DFT results

According to DFT-PBEsol, rutile TiO₂ codoped with 1 Al_Ti and 1 F_O per 16 f.u. (lowest-energy arrangement identified, zero stress, space group Cm (No. 8), axes of the ideal rutile cell with a ≤ b) (remark: not checked against measurements; the cell is polar, so this may be a frozen ferroelectric's response; undoped rutile TiO2 comes out much too soft; includes local shifts around the defects) has a P_ionic from formal oxidation states of 6.6 μC cm⁻².

At the r²SCAN on HSE06 geometries level, an Au(Zn) center in B4 zinc monoxide (charge 0, spin 1/2, about Cs symmetry, nucleus: O with 3 Zn at 1.94 to 2.02 Å and 1 Au at 2.04 Å, 2.04 Å from the atom with the most spin, mean of 2 alike) shows a ¹⁷O nuclear quadrupole coupling e²Qq/h of -3.47 MHz and a site spin magnetisation (Voronoi-cell integration) of 0.089 electrons.

At the DFT-PBEsol level, a cluster of 4 Ru atoms on a single layer of 1T-SnS₂ (unreacted adsorbed state) (remark: the same calculation in r2SCAN+rVV10 missed its lab check; rests on an intact structure that is metastable against reacting with the surface; the flat form isn't level) shows an energy of the heaped or upright form less the flat-lying form of 1.84 eV.

At the unimolecular rate theory on ωB97M(2)//PBE0-D3(BJ) level, gaseous Al(CH3CH(CH3)O)Cl2 (10 Pa in 100 Pa N₂) (remark: the same calculation in ωB97M-V missed its lab check on main-group rates) shows a decadic logarithm of the overall unimolecular decomposition rate by single-step reactions, in s⁻¹, at 100 °C of -5.4, a decadic logarithm of the overall unimolecular decomposition rate by single-step reactions, in s⁻¹, at 200 °C of -0.7, a decadic logarithm of the overall unimolecular decomposition rate by single-step reactions, in s⁻¹, at 300 °C of 1.7, a decadic logarithm of the overall unimolecular decomposition rate by single-step reactions, in s⁻¹, at 400 °C of 3.4 and an onset temperature of one-step unimolecular decomposition, criterion k_tot = 0.01 s⁻¹ of 165 °C.

According to ωB97M(2)//PBE0-D3(BJ), the gas-phase reaction ZnI2 + H2O → ZnI(OH) + HI (remark: not checked against measurements) has an enthalpy of reaction at 298 K of 111.7 kJ/mol.

According to r²SCAN on HSE06 geometries, Pt on Si's site next to interstitial O in diamond cubic Si (space group Fd-3m) (charge +1, spin 1/2, about Cs symmetry, nucleus: Si with 4 Si at 2.35 to 2.36 Å, 5.84 Å from the atom with the most spin, mean of 2 alike) (remark: probably depends on the cell's size; the isotropic part lacks core polarization) has an A_iso(²⁹Si) of -11.2 MHz and a ²⁹Si anisotropic hyperfine parameter b (with A∥ = a + 2b) of -3.13 MHz.

According to rev-vdW-DF2, an ordered monolayer of the phosphonic acid C11H23O3P (R-PO(OH)2 → RPO3H* + H*, R = undec-10-enyl, H* on a surface anion) on unmodified Cu₂O (111) surface (4.84 molecules/nm², 3 per cell) (remark: this kind of calculation missed its lab check; a non-stoichiometric surface may be more stable; not every molecule is bonded to the surface; protons moved, so the layer isn't quite the equation's product; includes a rearrangement of the surface) has a height of the monolayer's topmost atom above that of the uncoated surface, excluding hydrogen atoms of 14.4 Å.

According to ωB97M-V//ωB97X-D3(BJ), the gas-phase dissociation AlF3(OMe2)⁺ (in loosely held pieces) → AlF2(OMe2)⁺ + F (remark: not checked against measurements) has a dissociation energy D_0 of 2.14 eV.